{"formula": "Mg3AsBi", "sg": "Pm, monoclinic", "xc": "DFT (PBE)", "D_calc [g cm⁻³]": 4.247, "⟨d_NN⟩ [angstrom]": 2.769, "average distance from Bi to its 6 nearest neighbors [angstrom]": 2.930}
{"formula": "GaAl", "sg": "R-3m", "case": "Sn substituting for Ga, 25% Sn", "xc": "DFT (PBE)", "remark": "doubtful", "c lattice constant [angstrom]": 14.52, "atomic volume change ΔΩ/Ω_0 [%]": 7.996}
{"formula": "Zn3S2Se", "sg": "R3m", "case": "(11-20) surface, 5.8 Å film", "xc": "DFT-LDA", "remark": "doubtful: it includes the strain energy of another functional's geometry", "E_surf [J/m²]": 0.68}
{"formula": "willemite-II Si3N4", "sg": "I-43d, cubic", "case": "C(N), 12.5% C-doped", "experiment": "undoped Si3N4 (c (cubic), Fd-3m): band gap = 4.8 eV", "xc": "DFT (PBE)", "theoretical largest energy gap near the Fermi level [eV]": 2.666, "theoretical HOMO-LUMO energy gap ΔE_HL [eV]": 0.000}